First-principles data

## KMoO6Os (space group No. 162)
PBEsol results
remark: doubtful
volume per atom: 15.4 Å³ per atom